| formula | space group | system | functional | remark | result |
|---|---|---|---|---|---|
| amorphous-phase InGaZnO4 | - | In atom (neighbours O at 2.04, 2.09, 2.12 and 2.23 Å; nearest metal Ga at 2.95 Å; 2.37 Å from the defect) at an O vacancy (charge +1; the missing O was bonded to 1 In, 1 Ga and 1 Zn; nearest metals Ga at 1.7 Å, Zn at 2.1 Å, In at 2.4 Å, Zn at 3.0 Å and Ga at 3.5 Å) | LAK on r2SCAN geometries | not checked against measurements; a learned potential made the glass; the isotropic part lacks core polarization; this form is never the stable one in HSE06 | ¹¹⁵In isotropic hyperfine coupling constant 109 MHz; smallest-magnitude eigenvalue of the In-115 hyperfine matrix 93.0 MHz; middle eigenvalue of the In-115 hyperfine matrix (ordered by magnitude) 97.0 MHz; principal ¹¹⁵In hyperfine coupling constant of greatest magnitude 137 MHz |
| gas-phase dissociative electron attachment e⁻ + ZrF2(NMe2)2 → ZrF(NMe2)2 + F⁻ | - | - | r2SCAN-D4//ωB97X-D3(BJ) | not checked against measurements | reaction threshold energy from thermochemistry at 0 K 3.36 eV |
| gaseous GaCl(NMe3) | - | name: chloro(trimethylamine)gallium | ωB97M-V without VV10//ωB97X-D3(BJ) | not checked against measurements | static isotropic electronic polarizability α_iso 15.0 Å^3 |
| aqueous-phase Si–O bond-breaking reaction between NH3 and Si(OH)3-OH | - | 3 additional explicit water molecules, 1 M etchant, associative mechanism | DLPNO-CCSD(T)/CBS//B3LYP-D4 plus ωB97M-V/SMD solvation | this method missed its lab check | Gibbs free energy barrier at 25 °C (largest rise from the reactants or any preceding minimum) 118.8 kJ/mol; log10 of the per-bond transition state theory rate in s⁻¹ at 25 °C in 1 M etchant -8.0 |
| wurtzite CdSe | P63mc | F on Se's site, in the growth that favours it most, with chemical potentials relative to the elements of -3.8 eV for F and -1.45 eV for Se | r2SCAN+rVV10 with HSE06 band edges + a hydrogenic model with r2SCAN's band mass | not checked against measurements | formation energy at the VBM for charge state 0 1.46 eV |
| gas-phase dissociation SeMe(NCO) → SeMe + NCO | - | - | r2SCAN-D4//ωB97X-D3(BJ) | not checked against measurements | BDE at 0 K 2.52 eV |
| Cu substituting for Si at the (110) twin boundary in MnP-type NiSi | - | substituting on the most compressed Si site, one solute atom per 0.68 nm² | r²SCAN | not checked against measurements | segregation energy relative to a substitutional site in bulk NiSi (negative = favorable segregation) -0.66 eV |
| niobium trialuminide (NbAl3) | I4/mmm, #139 | O_{i} migration | PBEsol on rescaled r2SCAN geometries | not checked against measurements | Em in the (001) plane (w/o ZPE) 0.65 eV; diffusion barrier in the (001) plane with r2SCAN zero-point correction 0.65 eV |
| pseudomorphic Mo/Ta(100) | - | 2-monolayer film | r2SCAN+rVV10 | - | Φ 3.91 eV; minimum first-layer–substrate Ta distance 2.85 Å; q_Bader per atom (first layer) -0.20 e; abs(μ_spin) per atom (Hirshfeld, top layer) 0.90 μB; surface d-band center vs. EF, top layer -0.05 eV |
| gas-phase dissociation MeOH → CH3 + OH | - | parent molecule: methanol | r2SCAN-D4//ωB97X-D3(BJ) | not checked against measurements | BDE at 0 K 3.61 eV |
| GaMe3 adsorbed on bare rutile TiO2(110) | - | coverage 0.87 per nm², intact | rev-vdW-DF2//r2SCAN+rVV10 | not checked against measurements; depends on the slab's thickness; at best metastable, as a reacted form is lower in r2SCAN+rVV10 | energy of adsorption, negative when adsorption is favorable -0.59 eV |
| β-silicon nitride | - | boron–hydrogen complex (B_{Si}–H_{i}), charge -1, spin 1/2, about C1 symmetry, nucleus: N with 1 B at 1.62 Å and 2 Si at 1.73 Å, 2.35 Å from the atom with the most spin | r2SCAN on HSE06 geometries | this charge is never the stable one | ¹⁴N nuclear quadrupole coupling constant -2.32 MHz; spin density integrated over the atom's Voronoi cell 0.074 electrons |